Calculated properties

Q: What does DD-r2SCANH with spin-orbit coupling give for Na2HgO2 (I4/mmm)?
A: The calculated bandgap is 4.01 eV.

Task: estimate the vdW-DF3-opt2 result for HfTe3 (P2_1/m).
Answer: calculated bandgap 0.00 eV